Computed values

When Al2GaInO6 [Cm] is calculated with PBEsol+D3(BJ) (remark: doubtful: it includes the strain energy of another functional's geometry), the mixing energy relative to GaAlO3 and InAlO3 in the Cm structure is -9.363 meV/atom.